Computed values

formula & symmetry & theory & result \\
\hline
C$_8$H$_{14}$Cu$_2$N$_6$O$_5$ & C2/c, #15 & DFT-HSE06 & calculated minimum direct energy gap 3.90 eV \\
InBr$_2$Cl & Cm, #8 & r²SCAN+rVV10 shifted to the HSE06 gap & photon energy at which the direct absorption coefficient reaches 1 μm⁻¹ 3.99 eV; calculated absorption edge offset above E$_g$ 0.09 eV; photon energy at which the direct absorption coefficient reaches 10 μm⁻¹ 4.48 eV; direct absorption coefficient at 589 nm 0.00 per μm; η$_{max}$ of an ideal 0.5 μm thick solar cell (direct transitions only) 0.0 % \\
Ca$_2$Cu$_2$Ga$_3$ & C2/m, #12 & DFT-r2SCAN & resistivity–mean free path product along the worst axis 24.1 ×10⁻¹⁶ Ω m² \\
Rh$_3$Zn$_2$Ge$_2$ & R$\bar{3}$m, #166 & DFT-r2SCAN & mean Rh Bader volume 16.3 Å³; mean Zn Bader volume 13.4 Å³; mean Ge Bader volume 13.7 Å³ \\
Y$_4$Co$_4$In & C2/m, #12 & DFT-r2SCAN & bulk elastic modulus 75 GPa \\
pyrite-type SiAs$_2$ & - & DFT-r2SCAN & interband imaginary permittivity ε″ at 3 eV 25; interband imaginary permittivity ε″ at 5 eV 17 \\
CrNi$_3$Sb$_4$ & P$\bar{3}$m1, #164 & DFT-r2SCAN & plasma energy 4.69 eV; rms band velocity at the Fermi level 5.91 ×10⁵ m/s; bulk resistivity × electron mean free path 14.3 ×10⁻¹⁶ Ω m²; lowest free-carrier plasma energy 3.77 eV; Drude plasma energy (maximum over directions) 5.08 eV; resistivity–mean free path product along the best axis 12.3 ×10⁻¹⁶ Ω m² \\
KMnPO$_4$·H$_2$O & Pmn2$_1$, #31 & r²SCAN+U & valence-band separation E$_{v1}$ − E$_{v2}$ within the VBM spin channel 0.11 eV \\